First-principles data

NaHTe (P21/m) / r²SCAN+D3(BJ) (remark: doubtful) / reciprocal of the direction-averaged inverse hole effective mass 0.566 m_e